crystal  system  method  remark  result
Ru(0001) (clean surface)  reaction Hf(NMe2)4 → Hf(NMe2)3* + NMe2* (Hf(NMe2)4 = tetrakis(dimethylamido)hafnium) at a full inhibitor layer of thiophene (bound by thiophene → C4H4S*; 2.5 per nm²), 1.57 nm² cell  r²SCAN+rVV10  not checked against measurements  reaction energy from the separated reactants to the adsorbed products -0.39 eV
the reaction HCN* → CN* + H* on Co/Si-terminated CoSi(100)  -  optB88-vdW//rev-vdW-DF2  not checked against measurements  ΔrE for separately adsorbed species 0.11 eV
Si₀.₅Ge₀.₅(100)-(2×1) surface, each dimer atom capped by one H  etch step (*Si)2(*SiH)GeH + H2O2(g) → (*Si)2GeH(OH) + *SiH(OH) (H2O2 breaking the Ge-Si dimer bond), at a site where one Ge atom starts bonded to H at 1.54, Si at 2.40, Si at 2.41, Si at 2.44 Å, 1.22 nm² cell  RPBE//r²SCAN+rVV10  not checked against measurements; one random arrangement of the alloy  reaction energy relative to the separated reactants -3.79 eV
bare (10-10)-oriented wurtzite ZnO surface  etch step HCl(g) → Cl (on 1 Zn) + H (on 1 O) (HCl splitting its H-Cl bond, starting over Zn and O), 1.34 nm² cell  HSE06-D3(BJ)//r²SCAN+rVV10  not checked against measurements  product energy relative to the separated reactants -2.14 eV; energy of the same dissociation (from the separated reactants to its lowest product found, which may be bonded otherwise than in the equation) -2.23 eV
cyclo[CCCH₂CHCCHCHCH₂]* → cyclo[CCCH₂CHCCCHCH₂]* + H* on Rh(211)  -  RPBE//rev-vdW-DF2  not checked against measurements  ΔrE for separately adsorbed species -0.32 eV
the reaction acac* → CH3C(CH)O* + CH3CO* on Al/Co-terminated CoAl(110)  acac: acetylacetonate  RPBE//rev-vdW-DF2  not checked against measurements  ΔrE for separately adsorbed species -0.33 eV
hydroxylated m-ZrO₂(-111) slab carrying 4.5 bridging OH per nm²  reaction O-H* + Ru(EtCp)(NC4H4) → O-Ru(EtCp)* + pyrrole (Ru(EtCp)(NC4H4) = (ethylcyclopentadienyl)(pyrrolyl)ruthenium), 1.33 nm² cell  HSE06-D3(BJ)//r²SCAN+rVV10  not checked against measurements  reaction energy from the separated reactants to the adsorbed products -1.32 eV; overall reaction energy, separated reactants to separated products -0.08 eV; reaction energy from the separated reactants to the separated products, with the surface annealed -0.19 eV; ΔE_des (gaseous product) 1.24 eV
MoO(CH₂CHCH₂)(ads) → MoO(ads) + CH₂CHCH₂(ads) on Mo(321)  -  rev-vdW-DF2  this method puts whole depositions too far uphill  ΔrE for separately adsorbed species -0.36 eV
Ni(cyclo[CCHCHCHCH])(NO)* dissociation to Ni(NO)* + cyclo[CCHCHCHCH]* over the Al/Ni-terminated (110) facet of NiAl  -  rev-vdW-DF2  this method puts whole depositions too far uphill  ΔrE for separately adsorbed species 0.82 eV
amorphous HfSiO4  reaction Si-O + H2O → Si-OH + H-O of one molecule with one Si-O bond, at one 1.62 Å bond picked as typical, with the attacked Si bonded to 4 O, and the leaving O to 2 Si at an angle of 133° to the bond  r²SCAN+rVV10  this method missed its lab check on reaction energies; a learned potential made the glass; other bonds change too; the search is unsure in glasses with a metal  net reaction energy E_rxn (reference: molecule in vacuum and empty glass matrix, negative values favorable) 0.24 eV
F-transfer step from adsorbed SiF₃ to the Ir(111) surface, SiF₃* → SiF₂* + F*  -  r²SCAN+rVV10//rev-vdW-DF2  not checked against measurements  ΔrE for separately adsorbed species 1.14 eV
dissociation of adsorbed AlBrCl into AlCl* and Br* on Al-terminated Al₃Ti(110)  -  RPBE//rev-vdW-DF2  this method puts whole depositions too far uphill  ΔrE for separately adsorbed species 0.21 eV
W(110) (clean surface)  reaction [C2H3O2]* + Mo(C6H6)2 → [C2H3O2]Mo(C6H6)* + C6H6 at a full inhibitor layer of acetic acid (bound by AcOH → C2H3O2* + ½ H2; 7.4 per nm²), 1.48 nm² cell  r²SCAN+rVV10  not checked against measurements; a structure isn't fully relaxed  reaction energy from the separated reactants to the adsorbed products 0.90 eV; overall reaction energy, separated reactants to separated products 1.28 eV
the reaction cyclo[C(CH2CH3)(Si)CHCHCHCH]* → (EtCp)* + Si* on Ni/Si-terminated NiSi(111)  -  optB88-vdW//rev-vdW-DF2  not checked against measurements  ΔrE for separately adsorbed species -0.74 eV
amorphous SiO₂ with 4.1×10¹⁴ OH/cm²  reaction CF3COOH → O2CCF3* + H* (opening one of the surface's Si-O bonds), 1.45 nm² cell  optB88-vdW//r²SCAN+rVV10  not checked against measurements; one patch of a glass that a learned potential made; the slab has a lower form  E(adsorbed products) − E(separated reactants), with the surface annealed -0.60 eV
NH₂/NH-terminated amorphous Si₃N₄ (4.3 NH₂/nm², 4.3 NH/nm²)  reaction Mo(C6H6)2 → Mo(C6H6)* + C6H6 at a full inhibitor layer of acetylacetone (enol) (bound by Hacac + NH2* → C5H7O2* + NH3; 3.4 per nm²), less one molecule per cell,, 1.16 nm² cell  rev-vdW-DF2//r²SCAN+rVV10  not checked against measurements; a structure isn't fully relaxed; its edge-sharing tetrahedra may be unusually reactive; one patch of a glass that a learned potential made; the slab has a lower form  reaction energy from the separated reactants to the adsorbed products 1.56 eV